Calculated properties

α-cristobalite SiO2(101) with 4.9 single silanols per nm², band of the Si-O stretch of O bonded to Hf and Si (mixed with the Hf-O stretch of O bonded to Hf and Si; one mode per cell) at the reacting site before the step O-HfBr3* + H → O-HfBr2* + HBr (earlier: HfBr4 binds at O-H and loses Br as HBr), 1.6 nm² cell / DFT-PBEsol / mean length of the stretching bonds: 1.630 Å
(110)-oriented silicon with hydrogen surface termination outside the reaction site, band of the Si-H stretch of SiH bonded to three Si (2 modes per cell) at the reacting site before the step Br* + H* → HBr(g) (at two bonded surface atoms (Ge-Br and Ge-H)), simulation cell of 1.3 nm² / rev-vdW-DF2 / mean length of the stretching bonds: 1.502 Å
amorphous Ta2O5 surface carrying 4.7 × 10¹⁴ OH/cm², band of the Ta-O stretch of OH bonded to Ta (the lower in wavenumber of 2 such; one mode per cell), simulation cell of 1.3 nm² / rev-vdW-DF2 (remark: one small patch, and a learned potential made the glass) / mean length of the stretching bonds: 1.990 Å
Ru(0001), with a quarter layer of O in hcp hollows (2×2), band of the antisymmetric Ru-O stretch of O bonded to Hf and three Ru (2 modes per cell) at the reacting site after the step Hf(NMe2)4 → Hf(NMe2)3* + NMe2*, 1.0 nm² cell / rev-vdW-DF2 (remark: the product may have lower forms) / mean length of the stretching bonds: 2.100 Å
hydroxylated m-HfO2(-111) with 2.3 terminal and 2.3 bridging OH groups per nm², band of the antisymmetric Hf-O stretch of O bonded to three Hf and Ru (mixed with the Hf-O stretch of O bonded to two Hf and Ru; the lower in wavenumber of 2 such; 2 modes per cell) at the reacting site after the step O-H* + RuCp2 → O-Ru(C5H5)* + CpH, simulation cell of 1.3 nm² / r2SCAN+rVV10 (remark: the product may have lower forms) / mean length of the stretching bonds: 2.197 Å / Cartesian force constant between the bond's two atoms (along the bond): 2.3 eV/Å² / share of the named motion in the band: 30 %
β-Si3N4(0001) with surface densities of 6.0 nm⁻² for NH2 and 6.0 nm⁻² for NH, band of the free N-H stretch of hydrogen-bonded NH2 bonded to Hf and Si (one mode per cell) at the reacting site before the step N-HfCl2(NH2)* + NH3 → N-HfCl(NH2)2* + HCl (earlier: HfCl4 binds at N-H and loses Cl as HCl, then NH3 replaces the grafted group's Cl with NH2, releasing HCl), simulation cell of 1.5 nm² / r2SCAN+rVV10 / mean length of the stretching bonds: 1.020 Å / Cartesian force constant between the bond's two atoms (along the bond): 39.0 eV/Å²
hydroxylated α-Al2O3(0001), with 15.3 bridging OH per nm², band of the O-H stretch of hydrogen-bonded OH bonded to two Al (one mode per cell) at the reacting site after the step O-H* + HfCl4 → O-HfCl3* + HCl, 1.4 nm² cell / DFT-PBEsol (remark: the product may have lower forms) / mean length of the stretching bonds: 0.979 Å
amorphous InGaZnO4 with 6.9 OH per nm², band of the W-F stretch of F bonded to W (mixed with the bend of OH bonded to two Zn; the lower in wavenumber of 2 such; one mode per cell) at the reacting site before the step O-H* + O-WF5* → (O)2WF4* + HF (earlier: WF6 binds at O-H and loses F as HF), 1.2 nm² cell / DFT-PBEsol (remark: one small patch, and a learned potential made the glass) / mean length of the stretching bonds: 1.913 Å